Computed values

crystal	space group	case	method	remark	result
LuFe2	P6_3/mmc, No. 194	Ti substituting for Lu, doped with 8.33% titanium	PBEsol	doubtful	near-Fermi-level density of states (DOS, window half-width ≈ 0.4 eV) 1.000 states/eV per atom; spin polarization ratio near the Fermi energy -0.90 %; total magnetic moment per cell 31.62 μ_B; maximum site-projected spin moment 1.668 μ_B
ordered In0.8Al0.2P0.2Sb0.8	Imm2, No. 44	(100) face, film thickness 4.4 Å	HISS	-	theoretical Eg^dir 2.033 eV